PBEsol gives Pb substituting for Ga in Co5Ni2Ga in Amm2, no. 38 (1 in every 4 substituted) an average DOS within approximately ±0.4 eV of the Fermi level of 1.063 states/eV per atom, a spin polarization near the Fermi level of -55.47 % and a maximum atom-resolved spin moment of 1.734 μB.